Calculated properties

The (101) surface plane of tetragonal ordered GaSb0.75As0.25 in No. 121 was studied in r²SCAN+rVV10, where its surface formation energy equals 0.8 J m-2.
The (01-12) surface plane of rhombohedral Al7Au3Ho in No. 167 was studied in DFT-PBEsol, where its surface formation energy equals 1.4 J m-2.
The (110) surface plane of monoclinic Cs2N2Cl in No. 12 was studied in r²SCAN+rVV10, where its surface formation energy equals 0.3 J m-2.
The (102) surface plane of tetragonal GaIn2Na in No. 123 was studied in r²SCAN+rVV10, where its surface formation energy equals 0.5 J m-2.
The (311) surface plane of C15 yttrium dialuminide was studied in DFT-r2SCAN, where its surface formation energy equals 1.4 J m-2.
Within DFT-r2SCAN, the (211) surface of Zr3Hg in Pm-3n is found to have a surface formation energy of 1.8 J m-2.
The (0001) surface plane of rhombohedral SnP2Se6 in No. 146 was studied in DFT-r2SCAN, where its surface formation energy equals 0.0 J m-2.
The (151) surface plane of orthorhombic CuTi2Si4 in No. 63 was studied in DFT-r2SCAN, where its surface formation energy equals 1.8 J m-2.
Within DFT-r2SCAN, the (010) surface plane of monoclinic Pt5Fe2 in No. 15 is found to have a surface formation energy of 1.7 J m-2.
Within r²SCAN+rVV10, the (331) surface plane of cubic ordered CdTe0.25S0.75 in No. 215 is found to have a surface formation energy of 0.6 J m-2.
Within DFT-r2SCAN, the (311) surface plane of cubic Si7C in No. 215 is found to have a surface formation energy of 1.3 J m-2.
Within DFT-r2SCAN, the (110) surface of Ni2Rh in Immm is found to have a surface formation energy of 2.0 J m-2.
The (22-1) surface of Na2FeAlSi4O12 in C2 was studied in r²SCAN+U, where its surface formation energy equals 1.3 J m-2.
The (013) surface of In8SiO14 in Pmc21 was studied in DFT-r2SCAN (remark: may be polar), where its surface formation energy equals 0.9 J m-2.
Within DFT-r2SCAN, the (01-18) surface plane of rhombohedral Ga2AgLi2 in No. 166 is found to have a surface formation energy of 0.7 J m-2.
The (111) surface of Mn5Fe in Cmmm was studied in DFT-r2SCAN, where its surface formation energy equals 2.0 J m-2.
The (01-18) surface plane of rhombohedral InZnPS in No. 160 was studied in DFT-r2SCAN, where its surface formation energy equals 0.6 J m-2.
Within DFT-PBEsol, the (001) surface plane of tetragonal MoB (molybdenum monoboride) in No. 141 is found to have a surface formation energy of 3.2 J m-2.
Within r²SCAN+rVV10, the (100) surface plane of monoclinic ordered ZnSnSb1.5As0.5 in No. 5 is found to have a surface formation energy of 0.7 J m-2.
Within DFT-r2SCAN, the (20-1) surface plane of monoclinic FeMnSi2 in No. 4 is found to have a surface formation energy of 2.0 J m-2.
Within r²SCAN+rVV10, the (11-22) surface plane of trigonal ZnLiNaS2 in No. 156 is found to have a surface formation energy of 0.6 J m-2.
The (001) surface plane of orthorhombic SnCdCu2Te2Se2 in No. 42 was studied in r²SCAN+rVV10, where its surface formation energy equals 0.4 J m-2.
The (001) surface plane of orthorhombic Mg3Cs2Te4 in No. 72 was studied in r²SCAN+rVV10 (remark: may be polar), where its surface formation energy equals 0.8 J m-2.
Within DFT-PBEsol, the (11-23) surface plane of rhombohedral IrNi3Y2 in No. 166 (no spin) is found to have a surface formation energy of 1.9 J m-2.
The (001) surface plane of orthorhombic Cd5Ag6Sr3 in No. 71 was studied in DFT-r2SCAN, where its surface formation energy equals 0.7 J m-2.
The (116) surface of YPt5Al2 in I4/mmm was studied in DFT-r2SCAN, where its surface formation energy equals 1.7 J m-2.
Within r²SCAN+rVV10, the (0001) surface of In3Se2 in R-3m is found to have a surface formation energy of 0.2 J m-2.
Within DFT-r2SCAN, the (11-21) surface plane of hexagonal Rh6LaSi4 in No. 187 is found to have a surface formation energy of 1.9 J m-2.
The (0001) surface plane of rhombohedral In3Te2 in No. 166 was studied in r²SCAN+rVV10, where its surface formation energy equals 0.4 J m-2.
The (011) surface plane of orthorhombic ScZnKTe3 in No. 63 was studied in r²SCAN+rVV10, where its surface formation energy equals 0.4 J m-2.
Within DFT-r2SCAN, the (321) surface plane of cubic Ir4Ca3Ge4 in No. 217 is found to have a surface formation energy of 1.4 J m-2.
The (20-3) surface of HfMoSb4 in Cm was studied in DFT (LDA), where its surface formation energy equals 1.2 J m-2.